{"formula": "RhIr7BeHgAl6", "sg": "P4/nmm, No. 129", "xc": "r2SCAN", "enthalpy of formation [eV/atom]": -0.8}
{"formula": "yttrium(III) telluride (Y2Te3)", "sg": "Fddd, No. 70", "xc": "the study of doping limits (r²SCAN+rVV10, against HSE06's band edges)", "lowest Fermi level attainable by p-type doping, referenced to the VBM [eV]": 0.16, "n-type dopability limit below the conduction-band minimum (CBM) [eV]": -0.93}
{"formula": "NaBiTi2O6", "sg": "I4mm", "case": "(111) surface", "xc": "r2SCAN", "γ_surf [J m-2]": 1.0}
{"formula": "ullmannite-type BiIrS", "xc": "r2SCAN", "volume [Å^3/atom]": 20}
{"formula": "ScMn2N", "sg": "P4/nmm, No. 129", "xc": "r2SCAN", "enthalpy of formation [eV/atom]": -1.0}
{"formula": "IrPt", "sg": "R-3m, No. 166", "xc": "r2SCAN", "density [g/cc]": 21.82, "energy relative to competing phases [meV atom⁻¹]": 12, "energy of cohesion [eV/atom]": 6.36, "electronic DOS g(E_F) [per eV per atom]": 1.19}
{"formula": "EuMgHg10Se4S8", "sg": "P1", "xc": "HSE06", "computed band-gap energy [eV]": 0.3}
{"formula": "NiRuP", "sg": "P-62m, No. 189", "xc": "r2SCAN", "remark": "the magnetic order is undecided", "largest site-resolved magnetic moment [Bohr magnetons]": 0.33, "spontaneous magnetization [T]": 0.00, "magnitude of the spin polarisation P at the Fermi energy [%]": 0.00, "energy advantage of parallel spin alignment over the best alternative arrangement [meV per magnetic atom]": -2}
{"formula": "zircon-type yttrium orthovanadate", "xc": "DD-r²SCANH with spin-orbit coupling", "excess of the smallest direct bandgap over the fundamental bandgap at the DD-r2SCANH level [eV]": 0.00}
{"formula": "CsSeH", "sg": "Pnna", "xc": "HSE06", "computed E_g^dir [eV]": 3.88, "computed electronic band gap E_g with SOC included [eV]": 3.86, "density [g/cc]": 3.98, "energy relative to competing phases [meV atom⁻¹]": -75}
{"formula": "Ca5Nd4Ge10", "sg": "Amm2, No. 38", "xc": "a learned potential, on a structure that the potential relaxed and DFT didn't", "volume after relaxation with a machine-learning interatomic potential instead of DFT [Å^3/atom]": 23.94, "E_f (MLIP energy and geometry, not DFT-relaxed) [eV/atom]": -0.721, "MLP-predicted formation energy with respect to competing phases for a structure relaxed by the MLP only, without DFT [meV atom⁻¹]": 40}
{"formula": "SiOS3", "sg": "P1", "xc": "r²SCAN+rVV10", "total magnetic moment per atom [μ_B/atom]": 0.0}
{"formula": "NiIr3", "sg": "I4/mmm", "xc": "r2SCAN", "volume [Å^3/atom]": 13}
{"formula": "CuMgBeInTe4", "sg": "I-4, No. 82", "xc": "r²SCAN+rVV10", "energy relative to competing phases [meV atom⁻¹]": 32, "energy of cohesion [eV/atom]": 3.32}
{"formula": "LuO(OH)", "sg": "Pnma", "xc": "r2SCAN", "total magnetic moment per atom [μ_B/atom]": 0.0}
{"formula": "LiAg2SbS4(001) slab", "sg": "I-4, No. 82", "xc": "r²SCAN+rVV10", "γ_surf [J m-2]": 0.5}